DFT results

compound, space group, system, functional, remark, result
Al5W, "P6_322, No. 182", geometry optimized at the r²SCAN level, HSE06 hybrid DFT, -, ⟨vF⟩ 9.22 ×10⁵ m/s
C2H5/Rh(111), -, slab cell with a surface area of 1.01 nm², rev-vdW-DF2, -, "average formation energy per adsorbate with respect to CH4 and H2 gases, 1.0 adsorbates/nm² 0.95 eV; average formation energy per adsorbate with respect to CH4 and H2 gases, 2.0 adsorbates/nm² 0.95 eV; average formation energy per adsorbate with respect to CH4 and H2 gases, 3.0 adsorbates/nm² 0.95 eV; average formation energy per adsorbate with respect to CH4 and H2 gases, 4.0 adsorbates/nm² 0.94 eV; average formation energy per adsorbate with respect to CH4 and H2 gases, 5.0 adsorbates/nm² 1.00 eV; average formation energy per adsorbate with respect to CH4 and H2 gases, 6.0 adsorbates/nm² 1.09 eV"
amorphous SiO2 film surface with an areal OH density of 4.1/nm², -, "reaction O-H* + SiMe3(NHSiMe3) → O-SiMe3* + SiMe3(NH2) (SiMe3(NHSiMe3) = hexamethyldisilazane), 1.45 nm² surface unit cell, gas-phase pressure of 10 Pa", transition-state theory on r2SCAN+rVV10, this method missed its lab check on sticking probabilities; one patch of a glass that a learned potential made; the reference surface relaxed to a lower form; the slab has a lower form, "Arrhenius activation energy at 250 °C, relative to the adsorbed state 0.61 eV; log10 of the forward prefactor in s⁻¹ at 250 °C, with the adsorbed state as the initial state 11.4; log10 k_fwd (k_fwd in s⁻¹, adsorbed reactant) at 250 °C 5.5; log10(k_−1/s⁻¹) for the reverse step at 250 °C 3.0; log10 of the reaction probability at 250 °C -3.4"
surface reaction H2O* + Cl* → HCl* + OH* on the Al-terminated Al3Ta(110) surface, -, -, r2SCAN+rVV10//rev-vdW-DF2, not checked against measurements, ΔE_rxn (species adsorbed separately) 0.48 eV
amorphous InGaZnO_x (In/Ga/Zn molar ratio 2/2/1), -, "In atom (bonded to 5 O; to 6 O without the defect; 3.18 Å from the defect) at interstitial H (charge -1; as H on metal; nearest metals Ga at 1.7 Å, Zn at 1.7 Å, In at 3.0 Å, Ga at 3.0 Å and In at 3.2 Å)", r2SCAN meta-GGA, "such values missed their lab check, which had only other elements; a learned potential made the glass; usually not the lowest form at this charge; includes a lasting rearrangement of the glass", ¹¹⁵In NQCC (C_Q) -197 MHz; electric field gradient asymmetry parameter 0.81
"Si0.5Ge0.5(100)-(2×1), with one H on each dimer atom", -, "etch step (*Ge)(*Si)Si(OH)2 + H2O(g) → (*Ge)Si(OH)3 + *SiH (H2O breaking the Si-Si back bond; once the site has reacted with 1 H2O), at the Si that starts bonded to O at 1.64, O at 1.65, Si at 2.36 and Ge at 2.41 Å, whose 2.36 Å bond breaks, 1.22 nm² cell", HSE06-D3(BJ)//r2SCAN+rVV10, "its k-points omit Γ, so the gap may be too wide; one random arrangement of the alloy", "theoretical E_gap (thin slab, incl. surface states, before reaction) 2.10 eV; highest occupied level of the slab relative to the vacuum level before reaction -5.20 eV; vacuum-referenced lowest unoccupied eigenvalue of the slab prior to the step -3.09 eV; theoretical thin-slab band gap including surface states at the transition state 1.76 eV; theoretical thin-slab energy gap with the products still on the surface, taking surface states into account 2.19 eV"
AlN(10-10) with 1 ML NH2 atop surface Al and 1 ML H atop surface N (one per site), -, "band of the N-C stretch of CH2 bonded to C and N (mixed with the N-C stretch of CH3 bonded to N; skeletal bend at Hf bonded to five N; one mode per cell) at the reacting site after the step N-H* + Hf(NEtMe)4 → N-Hf(NEtMe)3* + HNEtMe, 0.9 nm² per periodic cell", GGA-PBEsol, the product may have lower forms, d_avg of the bonds involved in the stretching mode 1.448 angstrom
one P atom filling a single Ni vacancy 1.7 Å beneath the Ni/Si-terminated (111) facet of NiSi, -, "axis convention b < a < c, P relaxes away from the substitutional site", BEEF-vdW on rescaled rev-vdW-DF2 geometries, "the same calculation in rev-vdW-DF2 missed its lab check on pure metals; a host atom moved far off its site; metastable, as the impurity lies over 1 eV lower away from the site", P_Ni defect formation energy with chemical potentials from gas-phase PH3 minus 3/2 H2 for P and the ferromagnetic elemental solid for Ni 1.55 eV; segregation energy ΔE_seg referenced to a like site 4.0 Å beneath the surface (negative values favour this site) -0.83 eV
Zr(cyclo[C(CH2)CHCHCHCH]) adsorbed on Si-terminated ZrSi2(021) (axes c < a < b), -, -, RPBE//rev-vdW-DF2, the same calculation in rev-vdW-DF2 missed its lab check, "reaction energy of formation from solid zirconium, gaseous CH4 and gaseous H2 5.14 eV"
Si(110) covered by a monolayer of hydrogen (one atom bound to each uppermost Si), -, "aniline adsorbed, 1.25 nm² surface unit cell, gas-phase pressure of 10 Pa", transition-state theory on r2SCAN+rVV10, not checked against measurements, "log10(equilibrium coverage) of the molecularly adsorbed species at 250 °C, as a fraction of sites and with reactions neglected -8.5"
Cl in fcc Ir (at the Σ3 (111)[1-10] coherent twin STGB), -, "substitutional at Ir site, 5.21 solute atoms/nm²", PBEsol + spin-orbit coupling + Landauer transport, the same calculation in r2SCAN missed its lab check on pure metals' clean boundaries; the solute changed the boundary's structure; may not be converged, "increase in resistance-area product over the clean boundary 0.694 fΩ m²; AR 0.832 fΩ m²; mean electron reflection probability 60.1 %; area-normalised Landauer conductance, G/A 0.7233 ×10¹⁵ S/m²"
decomposition of surface-bound CH2NH2 to surface-bound CH2NH and hydrogen adatom on Ru(10-15), -, -, RPBE//rev-vdW-DF2, not checked against measurements, ΔE_rxn (species adsorbed separately) -0.25 eV
beta-Si3N4, -, "Si self-interstitial (Si_i), global-minimum configuration found for each charge state", HSE06 hybrid DFT, not checked against measurements, "Ω_rel for q = +2 with EF at the valence-band maximum 4.2 Å³; ΔV_rel (q = +2, EF = EC) 8.6 Å³; rate of change of the formation energy with equibiaxial tensile strain in (001), charge +2, Fermi level at the top of the valence band -204 meV/%; minimum ∂E_form/∂ε over orientations, uniaxial tension along [100] with lateral relaxation, charge state +2, Fermi level at Ev -71 meV/%; max. dE_f/dε over orientations (uniaxial stress ∥ [100], tensile ε > 0, q = +2, EF = E_VBM) -46 meV/%"
a-InGaZnO4 obtained at a quenching rate of 270 K ps⁻¹, -, "Zn atom (bonded to 4 O at 1.89 to 2.09 Å), quenched, defect-free, sample ID 1", r2SCAN meta-GGA, such values missed their lab check; a learned potential made the glass, zinc-67 quadrupolar coupling C_Q -26.5 MHz; electric field gradient asymmetry parameter 0.66
"stepped 4H-SiC(0001) surface with bilayer steps, H-terminated except at the reaction site", -, "reaction H(g) + F* → HF(g) (abstraction by a radical) at a surface C atom at a step's edge, adjacent C-H group, surface supercell of 2.62 nm²", r2SCAN+rVV10, -, transition-state interatomic distance of the H–F bond made in the reaction 1.40 angstrom; d(C–F) at the TS (bond cleaved) 1.67 angstrom; lower-bound estimate of the transition structure's imaginary frequency 1193 cm⁻¹
gaseous Ni(CO)2(N2), -, name: dicarbonyl(dinitrogen)nickel, B2GP-PLYP-D3(BJ)//ωB97X-D3(BJ), not checked against measurements; the double hybrid and the other functionals disagree; spin-contaminated, electron affinity (vertical) -1.02 eV; adiabatic EA -0.49 eV; vertical detachment energy of the anion -0.48 eV
gas-phase dissociative ionization e⁻ + SiMe(OMe)2 → Si(OMe)2⁺ + CH3 + 2 e⁻, -, -, CCSD(T)//ωB97X-D3(BJ), not checked against measurements, thermodynamic energy threshold E_thr at 0 K 10.25 eV
monoclinic (P21/c) Hf0.5Zr0.5O2 with Ge on 18.8% of the cation sites, -, "stress-free, one quasi-random Hf13Zr13Ge6O64 cell", r2SCAN+rVV10, the monoclinic phase is strongly distorted, "O effective coordination number 2.9; d_mean(O), bond length 2.049 angstrom"
"freestanding HfO2 membrane with (110) faces and 6 cation layers, derived from the tetragonal P42/nmc polymorph", -, "hkl in the 3.6 × 3.6 × 5.2 Å cell setting, NH-for-O substitution at 2 per 26 Å² on each face", r2SCAN+rVV10, not checked against measurements; it may have no barrier to the lower form; only metastable, "effective CN in cation plane 1, numbered from the surface inward and averaged over both faces 5.3; effective CN in cation plane 2, numbered from the surface inward and averaged over both faces 6.7; effective CN in cation plane 3, numbered from the surface inward and averaged over both faces 6.6"
breakdown of BHN(CH3)2 already adsorbed on molybdenum (110) into N(CH3)2* and BH*, -, -, harmonic transition-state theory on rev-vdW-DF2, this method missed its lab check on barriers, "log10(kf/s⁻¹) at 200 °C -0.8; log10(kf/s⁻¹) at 300 °C 1.6; log10(kf/s⁻¹) at 400 °C 3.3; log10 of the site-normalized backward rate constant in s⁻¹ at unit coverages, 300 °C 4.8"
Al3Y, P63/mmc, interstitial Al, RPBE + transition-state theory with r2SCAN vibrations, the same calculation in r2SCAN missed its lab check on diffusion in compounds, log10 of the defect diffusivity in the basal plane in cm²/s at 300 °C -3.0
wurtzite BeO, "P6_3mc, No. 186", "Li at the Be position (Li_Be), q = -1, n_def = 1 × 10²⁰ cm⁻³, no scattering by free carriers", PBEsol (partly with r2SCAN force constants) + T-matrix and Boltzmann transport, the same calculation in r2SCAN missed its lab check on dopants that give free carriers; the defect's scattering is probably a little low, average phonon-defect scattering rate at 3 THz 0.32 ns⁻¹; average phonon-defect scattering rate at 4 THz 1.1 ns⁻¹; average phonon-defect scattering rate at 6 THz 7.8 ns⁻¹; average phonon-defect scattering rate at 8 THz 47 ns⁻¹; average phonon-defect scattering rate at 12 THz 62 ns⁻¹; average phonon-defect scattering rate at 16 THz 53 ns⁻¹
wurtzite Al0.67Sc0.33N co-doped with Zn (2.08% of cation sites) and Si (2.08% of cation sites), -, "stress-free, Al30Sc16SiZnN48 SQS supercell, one configuration, monodomain", GGA-PBEsol, the same calculation in r2SCAN+rVV10 missed its lab check, "piezoelectric coefficient d33 29.0 pm/V; piezoelectric coefficient d31 -10.4 pm/V; piezoelectric coefficient d15 -2.7 pm/V; effective piezoelectric coefficient d33,f of a clamped film along c 14.40 pm/V"
gaseous SiMe(NH2)3⁺, -, "doublet, cation of: triamino(methyl)silane", ωB97X-D3(BJ), -, Si–C distance 1.828 angstrom; shortest distance from the central silicon atom to a ligand nitrogen atom 1.672 angstrom; longest Si–N distance from the central atom to a ligand 1.764 angstrom; smallest C–Si–N bond angle 112 deg; widest C–Si–N angle 117 deg; smallest N–Si–N bond angle 88 deg
lone tin atom on a free-standing one-layer 1T-TiS2 membrane with one missing S atom in the top face, -, -, HSE06+rVV10 on r2SCAN+rVV10 geometries, not checked against measurements, "activation energy for passing through the sheet from above, starting from the landing site 2.93 eV; penetration barrier from below, relative to the landing site 3.01 eV"
"near-interfacial V_O in an amorphous HfO2/In3GaZn2O8 bilayer, both layers amorphous", -, "site with 1 Ga, 1 In and 1 Zn neighbors in amorphous In3GaZn2O8, 6.6 Å away from interface 2", r2SCAN meta-GGA, one site in one model; the glass itself may hold the carrier; the defect moves or rebonds away from this site; a nearby site is lower; a lower state of another sort isn't counted; not converged with the cell's size; a lower structure may be missing; the same calculation in HSE06 missed its lab check, (+2/0) charge transition level above the VBM of amorphous In3GaZn2O8 0.76 eV
the second transition state in the aqueous cleavage of the Si-O bond of Si(OH)2F-OSi(OH)3 (a cluster model of SiO2) by OH⁻, -, "6 further explicit waters, etchant at 1 mol/L, associative path; at this point: Si-O breaks", ωB97M-V/SMD//B3LYP-D4, -, Wiberg bond order between the central Si and the leaving O 0.21; IAO net charge q(Si) of the central atom 1.94 e; leaving O atom charge (IAO) -1.06 e
amorphous ternary oxide containing gallium and zinc in a mole ratio of 5 to 1, -, "Ga atom (neighbours O at 1.94, 1.94, 1.97 and 2.11 Å; H at 1.55 Å; nearest metal Ga at 2.88 Å; 1.55 Å from the defect) at interstitial H (charge -1; as H on metal; nearest metals Ga at 1.6 Å, Ga at 2.4 Å, Ga at 2.9 Å, Ga at 3.0 Å and Zn at 3.1 Å)", LAK ΔSCF on r2SCAN geometries, "not checked against measurements; a learned potential made the glass; usually not the lowest form at this charge; without the cell's charged background, about 0.2 eV higher per unit of positive charge", Ga 2p core-level shift (CLS) from the mean Ga binding energy in the pristine film -0.23 eV
gaseous ZnMe(hfac)⁺, -, "doublet, cation of: (hexafluoroacetylacetonato)(methyl)zinc", ωB97X-D3(BJ), -, q_Hirshfeld(Zn) 0.60 e; net Hirshfeld charge on the Me ligand -0.08 e; Hirshfeld charge on the hexafluoroacetylacetonato ligand 0.48 e; spin population (Hirshfeld) of the zinc atom 0.01; CH3 spin population (Hirshfeld) 0.00; Hirshfeld spin population on the hexafluoroacetylacetonato ligand 0.99
"monoclinic ZrO2 (P21/c) alloyed with Ga and Ta at 6.25% and 6.25% of the metal sites, respectively", -, "stress-free, Zr28Ga2Ta2O64 SQS supercell, one configuration", r2SCAN+rVV10, not checked against measurements, total energy difference with respect to the polar Pca2_1 polymorph -31.1 meV per formula unit
prereaction complex for the ligand exchange Rh(CH2CHCH2)3(g) + AlI3(g) → Rh(CH2CHCH2)2I(g) + Al(CH2CHCH2)I2(g), -, S = 0, PBE0-D3(BJ)//ωB97X-D3(BJ), not checked against measurements, enthalpy change from the free reactants at 298 K -78.8 kJ/mol
aqueous cleavage of the Si-O bond of SiF3-OSi(CH3)3 (a cluster model of a silylated oxide or low-k film) by acid hydrolysis with H3O⁺, -, "3 added explicit waters, c(etchant) = 1 mol/L, along the associative path", ωB97M-V/SMD//B3LYP-D4, this method missed its lab check, "contribution of the gas-phase electronic energy to Δ‡G at T = 25 °C 71.8 kJ/mol; solvation part of ΔG_act (continuum model, T = 25 °C) -75.7 kJ/mol; zero-point correction to the Gibbs free energy barrier at 25 °C 14.5 kJ/mol; thermal enthalpy contribution to the Gibbs free energy of activation at 25 °C -7.9 kJ/mol; entropic barrier −TΔS‡ at 25 °C 73.0 kJ/mol"